First-principles data

a single Co adatom on Cu(111) with a quarter monolayer of I; transition-state theory on PBEsol with r2SCAN+rVV10's prefactor (remark: not checked against measurements; the added element's arrangement is assumed); rate per path of hopping in the easiest direction (25 °C) 5.8e+07 s⁻¹; rate per path of hopping in the easiest direction (100 °C) 5.1e+08 s⁻¹; rate per path of hopping in the easiest direction (250 °C) 6.1e+09 s⁻¹; rate per path of hopping in the easiest direction (400 °C) 2.4e+10 s⁻¹